Calculated properties

We ran DFT (r2SCAN) on a Zn atom (bonded to 4 O; 2.61 Å from the defect) at an O vacancy (charge 0; the missing O was bonded to 1 In, 1 Ga and 1 Zn; nearest metals Zn at 1.6 Å, Ga at 1.8 Å, In at 2.5 Å, Zn at 2.6 Å and In at 3.1 Å) in low-density a-InGaZnO<sub>4</sub> (ρ = 5.24 g/cm³) (remark: such values missed their lab check; a learned potential made the glass) and found that its C_Q (e²qQ/h) of ⁶⁷Zn is 9.0 MHz and its EFG asymmetry parameter η is 0.22.

We ran DFT (r2SCAN) on a Zn atom (bonded to 4 O at 1.92 to 2.05 Å) in amorphous Ga-Zn oxide (Ga:Zn = 1:5) (defect-free, quenched sample 2) (remark: such values missed their lab check; a learned potential made the glass) and found that its C_Q (e²qQ/h) of ⁶⁷Zn is 22.2 MHz and its EFG asymmetry parameter η is 0.36.

When a Zn atom (bonded to 5 O at 2.00 to 2.27 Å) in amorphous In-Ga-Zn-O (In:Ga:Zn = 2:1:1) (defect-free quenched configuration #2) is calculated with r2SCAN with semicore states (remark: such values missed their lab check; a learned potential made the glass), the C_Q (e²qQ/h) of ⁶⁷Zn is -21.3 MHz.

We ran HSE06 on r2SCAN geometries on a Zn atom (bonded to 4 O; 3.85 Å from the defect) at an O vacancy (charge 0; the missing O was bonded to 1 In and 2 Ga; nearest metals In at 1.6 Å, Ga at 1.7 Å, Ga at 2.1 Å, Ga at 3.5 Å and Ga at 3.7 Å) in amorphous In-Ga-Zn oxide (In:Ga:Zn = 1:2:1) (remark: such values missed their lab check; a learned potential made the glass) and found that its C_Q (e²qQ/h) of ⁶⁷Zn is 31.1 MHz.

When a Zn atom (bonded to 4 O; 2.96 Å from the defect) at an O vacancy (charge +2; the missing O was bonded to 1 Ga and 3 Zn; nearest metals Zn at 1.9 Å, Zn at 2.4 Å, Ga at 2.8 Å, Zn at 3.0 Å and Zn at 3.1 Å) in amorphous In-Ga-Zn-O (In:Ga:Zn = 1:3:6) is calculated with HSE06 on r2SCAN geometries (remark: such values missed their lab check; a learned potential made the glass), the C_Q (e²qQ/h) of ⁶⁷Zn is 33.5 MHz.

We ran LAK on r2SCAN geometries on a Zn atom (bonded to 4 O; 3.73 Å from the defect) at interstitial H (charge -1; as a hydroxyl; nearest metals Zn at 2.5 Å, Zn at 2.6 Å, Zn at 2.7 Å, In at 2.8 Å and Zn at 3.0 Å) in amorphous In-Zn oxide (In:Zn = 1:1) (remark: such values missed their lab check; a learned potential made the glass; it may ionize in a larger cell; metals trap two of the electrons, and in HSE06 such forms are almost never as stable as charge +1; includes a lasting rearrangement of the glass) and found that its C_Q (e²qQ/h) of ⁶⁷Zn is 26.0 MHz.

We ran LAK on r2SCAN geometries on a Zn atom (bonded to 5 O; 3.14 Å from the defect) at interstitial H (charge +1; as a hydroxyl; nearest metals Ga at 2.5 Å, Zn at 2.6 Å, In at 2.8 Å, In at 2.8 Å and In at 3.0 Å) in amorphous In-Ga-Zn-O (In:Ga:Zn = 2:2:1) (remark: such values missed their lab check; a learned potential made the glass) and found that its C_Q (e²qQ/h) of ⁶⁷Zn is 8.8 MHz.

We ran DFT (r2SCAN) on a Zn atom (bonded to 4 O; 3.25 Å from the defect) at an O vacancy holding two H (charge 0; as two H on metals; the missing O was bonded to 1 In and 3 Zn; nearest metals Zn at 2.1 Å, Zn at 2.1 Å, Zn at 2.3 Å, In at 2.3 Å and Zn at 3.2 Å) in In-Zn-O in the amorphous phase (In:Zn at. ratio 1:3) (remark: such values missed their lab check; a learned potential made the glass) and found that its C_Q (e²qQ/h) of ⁶⁷Zn is 17.1 MHz and its EFG asymmetry parameter η is 0.54.

We ran HSE06 on r2SCAN geometries on a Zn atom (bonded to 4 O at 1.96 to 2.15 Å) in amorphous In-Ga-Zn-O (In:Ga:Zn = 1:1:2) (defect-free quenched configuration #2) (remark: such values missed their lab check; a learned potential made the glass) and found that its C_Q (e²qQ/h) of ⁶⁷Zn is 19.4 MHz.

When a Zn atom (bonded to 4 O; 3.78 Å from the defect) at interstitial H (charge -1; as H on metal; nearest metals Zn at 1.7 Å, Zn at 1.8 Å, Ga at 2.5 Å, Zn at 3.1 Å and Ga at 3.3 Å) in Ga-Zn-O in the amorphous phase (Ga:Zn at. ratio 1:1) is calculated with LAK on r2SCAN geometries (remark: such values missed their lab check; a learned potential made the glass; usually not the lowest form at this charge), the C_Q (e²qQ/h) of ⁶⁷Zn is 13.6 MHz.

When a Zn atom (neighbours O at 1.92, 1.95, 1.98 and 2.04 Å; nearest metal Zn at 2.75 Å; 2.43 Å from the defect) at interstitial H (charge +1; as a hydroxyl; nearest metals Zn at 2.4 Å, Zn at 2.4 Å, Zn at 2.6 Å, Zn at 2.7 Å and Zn at 2.7 Å) in In-Zn-O in the amorphous phase (In:Zn at. ratio 1:5) is calculated with LAK on r2SCAN geometries (remark: such values missed their lab check; a learned potential made the glass), the C_Q (e²qQ/h) of ⁶⁷Zn is 18.4 MHz and the EFG asymmetry parameter η is 0.67.

When a Zn atom (bonded to 5 O; 3.35 Å from the defect) at interstitial H (charge -1; as H on metal; nearest metals In at 1.9 Å, Zn at 1.9 Å, Zn at 3.0 Å, In at 3.1 Å and In at 3.3 Å) in amorphous In-Ga-Zn-O (In:Ga:Zn = 5:1:6) is calculated with HSE06 on r2SCAN geometries (remark: such values missed their lab check; a learned potential made the glass; usually not the lowest form at this charge; the sign means little, as η is near 1), the C_Q (e²qQ/h) of ⁶⁷Zn is -16.7 MHz.

We ran DFT (r2SCAN) on a Zn atom (bonded to 4 O; 3.96 Å from the defect) at an O vacancy holding one H (charge -1; as H on metal; the missing O was bonded to 1 In, 1 Ga and 1 Zn; nearest metals Zn at 1.8 Å, In at 1.8 Å, In at 2.8 Å, In at 2.9 Å and Ga at 3.1 Å) in amorphous In-Ga-Zn-O (In:Ga:Zn = 4:2:3) (remark: such values missed their lab check; a learned potential made the glass; metals trap two of the electrons, and in HSE06 such forms are almost never as stable as charge +1) and found that its C_Q (e²qQ/h) of ⁶⁷Zn is 15.8 MHz and its EFG asymmetry parameter η is 0.28.

We ran HSE06 on r2SCAN geometries on a Zn atom (bonded to 5 O; 3.68 Å from the defect) at interstitial H (charge +1; as a hydroxyl; nearest metals Ga at 2.4 Å, In at 2.6 Å, In at 2.6 Å, In at 2.9 Å and Ga at 3.2 Å) in amorphous In-Ga-Zn oxide (In:Ga:Zn = 4:1:1) (remark: such values missed their lab check; a learned potential made the glass) and found that its C_Q (e²qQ/h) of ⁶⁷Zn is -27.5 MHz.

We ran r2SCAN with semicore states on a Zn atom (bonded to 4 O at 1.95 to 2.03 Å) in amorphous In-Ga-Zn-O (In:Ga:Zn = 2:1:2) (defect-free quenched configuration #4) (remark: such values missed their lab check; a learned potential made the glass) and found that its C_Q (e²qQ/h) of ⁶⁷Zn is -18.6 MHz.

We ran LAK on r2SCAN geometries on a Zn atom (bonded to 4 O; 2.37 Å from the defect) at an O vacancy holding two H (charge +2; as one H on metal and a hydroxyl; the missing O was bonded to 1 In, 1 Ga and 2 Zn; nearest metals Zn at 1.7 Å, Ga at 2.0 Å, Zn at 2.1 Å, In at 3.0 Å and Ga at 3.4 Å) in amorphous In-Ga-Zn-O (In:Ga:Zn = 3:1:2) (remark: such values missed their lab check; a learned potential made the glass; includes a lasting rearrangement of the glass) and found that its C_Q (e²qQ/h) of ⁶⁷Zn is -22.6 MHz.

When a Zn atom (bonded to 5 O; 3.96 Å from the defect) at an O vacancy (charge +2; the missing O was bonded to 2 In and 2 Zn; nearest metals Zn at 2.3 Å, In at 2.6 Å, Zn at 2.8 Å, In at 2.8 Å and Ga at 3.1 Å) in amorphous In-Ga-Zn-O (In:Ga:Zn = 5:1:3) is calculated with HSE06 on r2SCAN geometries (remark: such values missed their lab check; a learned potential made the glass; includes a lasting rearrangement of the glass), the C_Q (e²qQ/h) of ⁶⁷Zn is -19.8 MHz.

We ran DFT (r2SCAN) on a Zn atom (bonded to 4 O at 1.92 to 2.04 Å) in amorphous In-Ga-Zn-O (In:Ga:Zn = 1:3:2) (defect-free quenched configuration #7) (remark: such values missed their lab check; a learned potential made the glass) and found that its C_Q (e²qQ/h) of ⁶⁷Zn is 18.5 MHz and its EFG asymmetry parameter η is 0.14.

We ran HSE06 on r2SCAN geometries on a Zn atom (bonded to 4 O; 3.35 Å from the defect) at an O vacancy holding one H (charge +1; as H on metal; the missing O was bonded to 1 In and 2 Ga; nearest metals Ga at 2.0 Å, In at 2.0 Å, Ga at 2.4 Å, Ga at 3.5 Å and Zn at 3.5 Å) in amorphous In-Ga-Zn-O (In:Ga:Zn = 2:3:1) (remark: such values missed their lab check; a learned potential made the glass) and found that its C_Q (e²qQ/h) of ⁶⁷Zn is -24.3 MHz.

We ran LAK on r2SCAN geometries on a Zn atom (bonded to 4 O; 2.49 Å from the defect) at interstitial H (charge -1; as a hydroxyl; nearest metals Zn at 2.5 Å, Zn at 2.6 Å, In at 2.7 Å, In at 2.8 Å and Zn at 2.9 Å) in amorphous In-Ga-Zn-O (In:Ga:Zn = 1:1:4) (remark: such values missed their lab check; a learned potential made the glass; it may ionize in a larger cell; metals trap two of the electrons, and in HSE06 such forms are almost never as stable as charge +1) and found that its C_Q (e²qQ/h) of ⁶⁷Zn is 15.5 MHz.

We ran LAK on r2SCAN geometries on a Zn atom (bonded to 4 O and 1 H; to 4 O without the defect; 1.70 Å from the defect) at interstitial H (charge -1; as H on metal; nearest metals Zn at 1.6 Å, Zn at 1.7 Å, Zn at 2.9 Å, Ga at 3.0 Å and Zn at 3.2 Å) in amorphous Ga-Zn oxide (Ga:Zn = 1:2) (remark: such values missed their lab check; a learned potential made the glass; usually not the lowest form at this charge) and found that its C_Q (e²qQ/h) of ⁶⁷Zn is 16.0 MHz.